First-principles data

CaRuPb2O6 (R-3), +3% uniaxial strain along [1-100]
functional: HSE06
density of states within about 0.2 eV of the Fermi energy: 0.176 states/eV per atom
spin polarisation near the Fermi level: 99.78 %
highest spin moment of any atom: 1.532 μB

IrTa4 (I4/m, No. 87)
functional: MGGAC
density of states within about 0.2 eV of the Fermi energy: 0.551 states/eV per atom

L10 IrTi
functional: r²SCAN-L
density of states within about 0.2 eV of the Fermi energy: 0.992 states/eV per atom
average Fermi velocity: 4.114 10⁵ m/s

PdPtGeSi (Pm, No. 6)
functional: WC
density of states within about 0.2 eV of the Fermi energy: 0.262 states/eV per atom

SnCu2Zr (P6_3/mmc, No. 194), (0001) plane strained biaxially by -3.6%, remaining dimensions unchanged
functional: SOGGA
density of states within about 0.2 eV of the Fermi energy: 0.212 states/eV per atom
E(ε) − E(0): 52.95 meV atom⁻¹
mean in-plane stress σ∥ (positive = tensile): -15.51 GPa

chromium gallium carbide MAX phase (P6_3/mmc, No. 194), (0001)-plane biaxial strain: -1%
functional: LDA
density of states within about 0.2 eV of the Fermi energy: 0.807 states/eV per atom

KOsOBr4 (C2/m), -1.6% uniaxial strain along [001]
functional: vdW-DF-cx
density of states within about 0.2 eV of the Fermi energy: 0.899 states/eV per atom

PtFe3O (Pm-3m, No. 221), ferromagnetic alignment
functional: vdW-DF2
density of states within about 0.2 eV of the Fermi energy: 1.015 states/eV per atom
spin polarisation near the Fermi level: -73.74 %
highest spin moment of any atom: 2.600 μB

NiRuBi2O6 (P4/mmm, No. 123)
functional: r2SCAN
density of states within about 0.2 eV of the Fermi energy: 0.329 states/eV per atom
spin polarisation near the Fermi level: -64.31 %
highest spin moment of any atom: 1.564 μB

Co2RuTa (I4/mmm, No. 139), (001) plane strained biaxially by +1.6%, remaining dimensions unchanged
functional: mBEEF
density of states within about 0.2 eV of the Fermi energy: 0.728 states/eV per atom
average Fermi velocity: 3.247 10⁵ m/s

Sn4Ni2Ag (R-3m, No. 166)
functional: MS1
remark: doubtful
density of states within about 0.2 eV of the Fermi energy: 0.329 states/eV per atom

PrRbSe2 (R-3m, No. 166), under 1.5 GPa pressure
functional: r2SCAN
remark: doubtful: the run may have ended in a false, metastable or unconverged electronic or spin state
density of states within about 0.2 eV of the Fermi energy: 2.161 states/eV per atom
average Fermi velocity: 0.436 10⁵ m/s
highest spin moment of any atom: 1.923 μB

HfNbSe2Te2 (C2/m)
functional: vdW-DF-cx
density of states within about 0.2 eV of the Fermi energy: 0.503 states/eV per atom

Sc2SbTe (R-3m, No. 166)
functional: LDA
density of states within about 0.2 eV of the Fermi energy: 0.504 states/eV per atom
average Fermi velocity: 5.003 10⁵ m/s
G_Hill: 41.51 GPa
Young's modulus (Voigt–Reuss–Hill average): 105.0 GPa
C11: 127.9 GPa
C12: 40.16 GPa

Zr2In2Se3S3 (Pm, No. 6), (001)-plane biaxial strain: +1%
functional: LDA
density of states within about 0.2 eV of the Fermi energy: 0.586 states/eV per atom

In5PdY3 (P-62m, No. 189), -1.5% axial strain in the [1-100] direction
functional: AM05
density of states within about 0.2 eV of the Fermi energy: 0.317 states/eV per atom

Pd5Ir (C2/m, No. 12)
functional: r2SCAN
density of states within about 0.2 eV of the Fermi energy: 1.635 states/eV per atom

Ni7Pt (P-6m2, No. 187), (0001)-plane biaxial strain: -2.4%
functional: r2SCAN
density of states within about 0.2 eV of the Fermi energy: 1.301 states/eV per atom
spin polarisation near the Fermi level: -77.24 %
highest spin moment of any atom: 0.792 μB
E(ε) − E(0): 17.37 meV atom⁻¹
mean in-plane stress σ∥ (positive = tensile): -11.54 GPa

Bi3Cd4Cs (P4/mmm, No. 123), -1.2% axial strain in the [110] direction
functional: AM05
density of states within about 0.2 eV of the Fermi energy: 0.152 states/eV per atom

In2AlSe4 (I-4), +0.75% biaxial strain in the (001) plane
functional: PBEsol
density of states within about 0.2 eV of the Fermi energy: 0.329 states/eV per atom
E(ε) − E(0): 0.168 meV atom⁻¹
mean in-plane stress σ∥ (positive = tensile): 0.116 GPa

V2GaB (P63/mmc)
functional: HSE06
density of states within about 0.2 eV of the Fermi energy: 0.248 states/eV per atom
G_Hill: 114.3 GPa
Young's modulus (Voigt–Reuss–Hill average): 282.3 GPa
C11: 312.0 GPa
C12: 116.9 GPa
C13: 109.5 GPa

MoAgCl6 (R-3)
functional: BEEF-vdW
density of states within about 0.2 eV of the Fermi energy: 0.620 states/eV per atom
spin polarisation near the Fermi level: 99.97 %
highest spin moment of any atom: 0.930 μB

IrCr3 (Pm-3n, No. 223), under 15 GPa pressure
functional: PBEsol
density of states within about 0.2 eV of the Fermi energy: 1.370 states/eV per atom

AlB2-type WB2 (P6/mmm)
functional: BLYP
density of states within about 0.2 eV of the Fermi energy: 0.475 states/eV per atom
average Fermi velocity: 7.224 10⁵ m/s

ZnPtRhTa (I-4m2, No. 119)
functional: SCAN
density of states within about 0.2 eV of the Fermi energy: 0.242 states/eV per atom
average Fermi velocity: 3.665 10⁵ m/s

ReMnCd2O6 (Fm-3m, No. 225)
functional: PBEsol
remark: doubtful
density of states within about 0.2 eV of the Fermi energy: 0.502 states/eV per atom
spin polarisation near the Fermi level: 11.87 %
highest spin moment of any atom: 2.727 μB

Mo3Ti4 (Cm, No. 8), under 10 GPa pressure
functional: HSE06
density of states within about 0.2 eV of the Fermi energy: 0.725 states/eV per atom

PdAl3Bi3 (I4mm)
functional: PBEsol
remark: doubtful
density of states within about 0.2 eV of the Fermi energy: 0.551 states/eV per atom

Li4Pd (Immm, No. 71)
functional: r2SCAN
density of states within about 0.2 eV of the Fermi energy: 0.310 states/eV per atom
G_Hill: 11.80 GPa
Young's modulus (Voigt–Reuss–Hill average): 31.14 GPa
Poisson's ratio (Hill): 0.319
longitudinal acoustic velocity (polycrystalline average): 4.005 km/s
transverse elastic wave velocity in the polycrystal: 2.065 km/s

MnPd2Ga (Fm-3m)
functional: LDA+SOC
density of states within about 0.2 eV of the Fermi energy: 0.525 states/eV per atom
highest spin moment of any atom: 3.659 μB
maximum absolute local orbital moment: 0.018 μB

PdCr3 (Pm-3n, No. 223)
functional: optB88-vdW
density of states within about 0.2 eV of the Fermi energy: 1.374 states/eV per atom

CuThSbO (P4/nmm, No. 129)
functional: LAK
density of states within about 0.2 eV of the Fermi energy: 0.043 states/eV per atom